Simulation summary

Yb6BaSi7O24 [P2_1/m, #11] was studied in r²SCAN, where its hole effective mass along c equals 6.8 mₑ.